Simulation summary

Task: estimate the rev-vdW-DF2 result for parallel-stacked MgBr<sub>2</sub> on top of ZrSe<sub>2</sub>, halfway from AbC AbC to AbC BcA stacking (sites lettered from the bottom, anions in capitals, strained to a common lattice) (remark: not checked against measurements).
Answer: electrostatic potential step (vacuum above minus below) 124.5 mV

Task: estimate the optB86b-vdW result for a bilayer of SnSSe (Se-Sn-S from the bottom) on PtSe2 in AbC BcA stacking (sites lettered from the bottom, anions in capitals, strained to a common lattice) (remark: not checked against measurements).
Answer: electrostatic potential step (vacuum above minus below) -305.5 mV, interlayer shear mode of rigid layers 17.9 cm-1 and interlayer breathing mode of rigid layers 29.8 cm-1